Calculated properties

ωB97M-V/SMD//B3LYP-D4 run on Ge-Si bond oxidation in an aqueous medium with H2O2 as the oxidizing agent (SiGe represented by a GeH2(SiH3)-SiH3 cluster), extra explicit H2O: 6, etchant: 1 mol/L, reaction type: multistep oxidation (remark: this method missed its lab check) finished: E_elec(PC) rel. to isolated reactants = -448.9 kJ mol⁻¹
ωB97M-V/SMD//B3LYP-D4 run on reaction of the SiCN model cluster Si(CH3)2(NH2)-NHSiH3 with two molecules of HF in water that breaks the Si–N bond, 3 extra explicit H2O, [preassociated etchant] = 1 M, associative mechanism (remark: this method missed its lab check) finished: E_elec(PC) rel. to isolated reactants = -153.4 kJ mol⁻¹
ωB97M-V/SMD//B3LYP-D4 run on the aqueous cleavage of the Ge-Ge bond of Ge(GeH3)(OH)F-GeH3 (a cluster model of germanium) by F⁻, 3 further explicit waters, etchant at 1 mol/L, associative path (remark: this method missed its lab check) finished: E_elec(PC) rel. to isolated reactants = -64.3 kJ mol⁻¹